Computed values

We ran r2SCAN on orthorhombic ScGa (space group Cmmm) and found that its mean spins with what they induce (Sc) is 0.29 μB.
We ran r2SCAN on CoMnO4 (space group P-1) and found that its mean spins with what they induce (Co) is 0.88 μB and its mean spins with what they induce (Mn) is 2.75 μB.
When rhombohedral Ag₃CrF₆ (space group R3̄c) is calculated with r²SCAN+U, the mean spins with what they induce (Cr) is 3 μB.
When YSc2Cu (space group Pnma) is calculated with r2SCAN, the mean spins with what they induce (Sc) is 0.63 μB.
When tetragonal Na₅CoO₂Se (space group P4/mmm) is calculated with r2SCAN, the mean spins with what they induce (Co) is 2 μB.
When double perovskite Sr₂CaOsO₆ is calculated with r2SCAN, the mean spins with what they induce (Os) is 2 μB.
When monoclinic manganese(III) phosphate (space group C2/c) is calculated with r²SCAN+U, the mean spins with what they induce (Mn) is 4 μB.
We ran r²SCAN+U on Ba2VF6 (space group P21/c) and found that its mean spins with what they induce (V) is 3 μB.
We ran r²SCAN+U+rVV10 on triclinic CrVI₄ (space group P1̄) and found that its mean spins with what they induce (Cr) is 4 μB and its mean spins with what they induce (V) is 3 μB.
We ran r2SCAN on cubic CuGaCr₄S₈ (space group F4̄3m) and found that its mean spins with what they induce (Cr) is 3 μB.
We ran r2SCAN on tetragonal Zr₄CoZn (space group P4/mcc) and found that its mean spins with what they induce (Co) is 0.51 μB.
When CsLiMoF6 (space group C2) is calculated with r²SCAN+U, the mean spins with what they induce (Mo) is 2 μB.
We ran r²SCAN+rVV10 on monoclinic C₅H₁₁GdO₈ (space group P2₁/m) and found that its mean spins with what they induce (Gd) is 7 μB.
We ran r2SCAN on PdAsO4·H2O (space group C2/c) and found that its mean spins with what they induce (Pd) is 1 μB.
We ran r2SCAN on hexagonal Gd₃ZnAlS₇ (space group P6₃) and found that its mean spins with what they induce (Gd) is 7 μB.
We ran r2SCAN on Mg5TiIn2 (space group Amm2) and found that its mean spins with what they induce (Ti) is 1.95 μB.
We ran r2SCAN on CsRb2CrH6 (space group Fm-3m) and found that its mean spins with what they induce (Cr) is 3 μB.
When triclinic CuSn(SO₄)₂ (space group P1̄) is calculated with r²SCAN+U, the mean spins with what they induce (Cu) is 1 μB.
We ran r²SCAN+U on monoclinic Sr₂CrSbO₆ (space group C2/m) and found that its mean spins with what they induce (Cr) is 3 μB.
We ran r²SCAN+U on CaLa2CrO6 (space group P-1) and found that its mean spins with what they induce (Cr) is 2 μB.
We ran r2SCAN on tetragonal LaFeRuP₂ (space group I4̄m2) (remark: With all its spins parallel, the crystal lies 4.4 meV per spin above this order in r2SCAN, which is far less than in the model. So its spins don't follow the model, and none of these values can be relied on) and found that its mean spins with what they induce (Fe) is 0.81 μB.
We ran r2SCAN on monoclinic LiPaVO₅ (space group C2/c) and found that its mean spins with what they induce (V) is 1 μB.
When hexagonal VIrGa (space group P6̄2m) is calculated with r2SCAN (remark: With all its spins parallel, the crystal lies 22 meV per spin above this order in r2SCAN, which is far less than in the model. So its spins don't follow the model, and none of these values can be relied on), the mean spins with what they induce (V) is 0.64 μB.
When Cr6GaAl (space group Pm-3) is calculated with r2SCAN (remark: With all its spins parallel, the crystal lies 179 meV per spin above this order in r2SCAN, which is far less than in the model. So its spins don't follow the model, and none of these values can be relied on), the mean spins with what they induce (Cr) is 3.16 μB.